SiHOC(CH3)(CHC(CH3)(O)) adsorbed on Si-terminated CoSi2(111) / rev-vdW-DF2 / net Bader charge on the adsorbate -1.14 e / work function change on adsorption (one adsorbate per 1.12 nm²) -0.53 eV / highest harmonic wavenumber of the adsorbate 3031 cm-1
cubic boron arsenide, Zn_i, defect charge +2, carrier-phonon scattering not included / r²SCAN + T-matrix and Boltzmann transport (remark: this method missed its lab check on dopants that give free carriers) / lattice thermal conductivity at 300 K (1e17 defects/cm³) 1410 W/(m K) / lattice thermal conductivity at 300 K (1e18 defects/cm³) 1130 W/(m K) / lattice thermal conductivity at 300 K (1e19 defects/cm³) 457 W/(m K) / lattice thermal conductivity at 300 K (1e20 defects/cm³) 131 W/(m K) / lattice thermal conductivity at 300 K (1e21 defects/cm³) 52.4 W/(m K)
α-cristobalite SiO2(101) slab with single (Q3) silanols at a coverage of 4.9 nm⁻², C atom (in C16H41N4Nb; bonded to 3 H and C; one of 9 alike) of reacted Nb(NtBu)(NEt2)3 (turned into C16H41N4Nb (with H2 from the slab, on O)), surface coverage 0.61 nm⁻² / HSE06 ΔSCF on r²SCAN+rVV10 geometries (remark: not checked against measurements; other products may be lower) / core-level C 1s binding-energy shift (relative to C bonded to 3 H and C in gaseous Nb(NtBu)(NEt2)3, 1.53 Å from its heavy neighbour) 0.54 eV
polar orthorhombic (Pca2_1) Hf0.5Zr0.5O2, Si on 3.12% of cation sites, uncompensated O vacancies on 1.56% of O sites, zero stress, one Zr16Hf15SiO63 SQS supercell, coherent switching path through the t-phase / HSE06 on r²SCAN+rVV10 geometries / calculated band gap (at the transition state) 3.74 eV
pair of neutral Be and Sr atoms in vacuum, lowest state found, referenced to the free atoms / scalar-relativistic Hartree-Fock (remark: not checked against measurements) / interaction energy (2.4 Å apart) 1.179 eV / interaction energy (2.6 Å apart) 0.678 eV / interaction energy (2.8 Å apart) 0.453 eV / interaction energy (3 Å apart) 0.180 eV
one Ir interstitial in FSG (SiOF) with 7% F, net charge -1, Fermi energy at midgap, cell average over ground-state sites / PBEsol on r²SCAN geometries (remark: not checked against measurements; the glass is a bond-switching model) / solution energy (against bulk Ir) 6.12 eV / solution energy (against a free Ir atom) -2.26 eV
SnF4(001), reaction Sn* + 4 F* + 2 Sn(acac)2(g) → Sn vacancy + SnF2(acac)2(g) + 2 SnF(acac)(g) at a top Sn atom (originally bonded to 6 F), 1.65 nm² cell / rev-vdW-DF2//r²SCAN+rVV10 (remark: r2SCAN+rVV10 missed its lab check on which materials etch) / overall reaction energy per atom removed 1.99 eV
Ga-substituted polar orthorhombic Hf0.5Zr0.5O2 with Ga on 6.25% of cation sites and 1.56% of the O sites vacant to compensate it, Hf15Zr15Ga2O63 SQS (one configuration), (111) film strained biaxially by 0%, collective polarization reversal, o-t-o path / DFT-PBEsol (remark: the same calculation in r2SCAN+rVV10 missed its lab check; the tetragonal structure is distorted; real films switch at far lower fields) / intrinsic coercive field from the path's steepest slope (forward) 7.9 MV/cm / intrinsic coercive field from the path's steepest slope (backward) 4.7 MV/cm
reaction IrCp(CO)2* + O* → IrCp(CO)* + CO2* on Ir(111) / RPBE//rev-vdW-DF2 (remark: this method puts whole depositions too far uphill) / reaction energy (each species adsorbed separately) -0.52 eV
amorphous In-Ga oxide (In:Ga = 3:1), O atom (bonded to 4 In; 3.26 Å from the defect) at an O vacancy (charge 0; the missing O was bonded to 2 In and 1 Ga; nearest metals Ga at 1.6 Å, In at 2.0 Å, In at 2.2 Å, Ga at 3.0 Å and In at 3.5 Å) / DFT-r2SCAN (remark: not checked against measurements; a learned potential made the glass; with the core hole its sign may differ) / initial-state O 1s binding-energy shift (relative to its element's mean in the defect-free film) 0.43 eV / initial-state O 1s binding-energy shift (relative to the same atom without the defect) 0.09 eV
the reaction MoO2(acac)2(g) → Mo(s) + 2 C2H2(g) + 6 CO(g) + 5 H2(g), acac: acetylacetonate / CCSD(T) with measured sublimation enthalpies / reaction enthalpy at 298 K 10.32 eV
gaseous ZrCl4, name: zirconium tetrachloride / binary-encounter-Bethe (BEB) theory on Hartree-Fock orbitals with an ωB97M-V threshold (remark: not checked against measurements; Hartree-Fock's electronic state may differ from DFT's) / peak total electron-impact ionization cross section 15.4 Å² / electron energy at the peak of the ionization cross section 72 eV
interstitial C at the asymmetric 86° grain boundary (8 -9 1 5)/(4 -3 -1 -15) in hcp Ru, site ranked 17 of 84 from the most stable by a learned potential, 0.97 solute atoms per nm² / RPBE (remark: not checked against measurements) / segregation energy from its most stable site in bulk Ru (negative if bound) -1.04 eV
orthorhombic titanium disilicide in No. 63, suspended 0.55 nm diameter [100]-oriented nanowire, 6 atoms/cell, cell formula Ti2Si4 / RPBE on rescaled r²SCAN geometries (remark: this method missed its lab check on elements' work functions) / work function 3.69 eV
amorphous indium gallium zinc oxide with an atomic ratio of In:Ga:Zn = 4:2:3, O atom (bonded to 4 In at 2.09 to 2.28 Å), quenched, defect-free, sample ID 5 / LAK on r²SCAN geometries (remark: such values missed their lab check; a learned potential made the glass) / quadrupole coupling C_Q of ¹⁷O -2.42 MHz
an isolated pair of neutral Ir and Bi atoms, lowest electronic state found, spin-unrestricted / scalar-relativistic r²SCAN / net number of unpaired spins (1.1 Å apart) 2 / net number of unpaired spins (1.2 Å apart) 2 / net number of unpaired spins (1.3 Å apart) 2 / net number of unpaired spins (1.4 Å apart) 2 / net number of unpaired spins (1.5 Å apart) 0.00 / net number of unpaired spins (1.6 Å apart) 0.00
cleavage of one Al–F bond in adsorbed Al(N(CH3)2)F2 to give adsorbed Al(N(CH3)2)F and F on Al-terminated Al3Ta(110) / harmonic transition-state theory on r²SCAN+rVV10//rev-vdW-DF2 (remark: the same calculation in rev-vdW-DF2 missed its lab check on barriers) / log10 of the forward rate constant in s⁻¹ (200 °C) 4.2 / log10 of the forward rate constant in s⁻¹ (300 °C) 6.0 / log10 of the forward rate constant in s⁻¹ (400 °C) 7.2 / log10 of the backward rate constant in s⁻¹ (300 °C, per site at unit coverages) 13.1 / log10 of the reaction probability per collision from the gas (300 °C) 0.0
one NH3 molecule on free-standing graphene with a six-atom hole (one ring) / r²SCAN+rVV10 (remark: r2SCAN+rVV10 missed its lab check on the few such cases measured; one such state, which may not be the lowest) / energy relative to the free gas (dissociated and chemisorbed) -7.82 eV
monoclinic ZrO2 in P21/c, Cu on Zr's site, charge -2, spin 1/2, about C1 symmetry, nucleus: O with 1 Cu at 1.94 Å and 2 Zr at 2.01 to 2.11 Å, 1.94 Å from the atom with the most spin / r²SCAN on HSE06 geometries (remark: in a test radical the isotropic part was over 25% off the all-electron value) / isotropic ¹⁷O hyperfine coupling a -48.4 MHz / axial ¹⁷O hyperfine coupling b (A∥ = a + 2b) -14.1 MHz
bare TiN(100), RuO4 adsorbed on a full inhibitor layer of benzotriazole (bound by benzotriazole → C6H4N3* + ½ H2; 5.0 per nm²), 1.78 nm² cell, gas at 10 Pa / transition-state theory on rev-vdW-DF2//r²SCAN+rVV10 (remark: not checked against measurements; it binds more strongly between the inhibitors; the adsorbed precursor is ionized, so this holds only at about one per cell; with estimated vibrations) / log10 of the equilibrium fractional coverage by the intact molecule, ignoring reactions (250 °C) -5.9
wurtzite AlN in P63mc, Ti on Al's site, in its lowest form at each charge / DFT-r2SCAN (remark: not checked against measurements) / transition level above valence band (0/-1) 4.38 eV / pressure coefficient of the transition level's height above the valence band (0/-1) 14 meV/GPa / pressure coefficient of the transition level's depth below the conduction band (0/-1) 28 meV/GPa
amorphous In-Zn oxide (In:Zn = 1:2), Zn atom (neighbours O at 1.92, 1.96 and 2.06 Å; H at 1.63 Å; nearest metal Zn at 2.91 Å; 1.63 Å from the defect) at interstitial H (charge -1; as H on metal; nearest metals Zn at 1.6 Å, Zn at 1.8 Å, Zn at 2.3 Å, Zn at 3.1 Å and In at 3.3 Å) / DFT-r2SCAN (remark: such values missed their lab check; a learned potential made the glass; usually not the lowest form at this charge; includes a lasting rearrangement of the glass) / quadrupole coupling C_Q of ⁶⁷Zn 24.0 MHz / field-gradient asymmetry η 0.19
anatase TiO2(001) with 4.7 terminal OH nm⁻², after Br substitution of 1.6 OH nm⁻², cell area 1.28 nm² / r²SCAN+rVV10 (remark: a rebuilt layer, which a real surface needn't reach) / mean Bader charge before the modification (surface Ti bonded to 1 Br of the added atoms) 2.31 e / mean Bader charge after the modification (surface Ti bonded to 1 Br of the added atoms) 2.27 e / mean length of the intact back bonds to O before the modification (surface Ti bonded to 1 Br of the added atoms) 1.930 Å / mean length of the intact back bonds to O after the modification (surface Ti bonded to 1 Br of the added atoms) 1.922 Å
the gas-phase dissociation TiCl3(SMe) → TiCl2(SMe) + Cl / PBE0-D3(BJ)//ωB97X-D3(BJ) (remark: not checked against measurements) / bond dissociation energy at 0 K 3.98 eV